- an O vacancy with added S near the interface of SiO2 on Si0.5Ge0.5(001) strained to Si, 0.3 Å into the Si0.5Ge0.5 from interface 1: HISS (remark: one site in one model; shallow levels aren't counted) stable charge across the gap of Si0.5Ge0.5 0.00 e